{"compound": "SiO2(101) surface in the α-cristobalite phase with a silanol number of 4.9 OH/nm² (single silanols)", "system": "etch step (*O)3Si(NH2) + H2O(g) → (*O)2Si(NH2)(OH) + *OH (H2O breaking the Si-O back bond), cell area 1.63 nm²", "method": "rev-vdW-DF2//r²SCAN+rVV10", "remark": "not checked against measurements", "adsorption energy of the pre-reaction complex (negative if exothermic) [eV]": -0.70}